Cs5AgI4 (I4/mmm); DFT (PBEsol); calculated E_g^dir: 1.724 eV